Compound, Symmetry, Functional, Shear modulus [GPa], Young's modulus [GPa]
antifluorite Na2Te, -, r²SCAN+rVV10, 12, 31
FeSbTe, P21/c, DFT-r2SCAN, 81, 192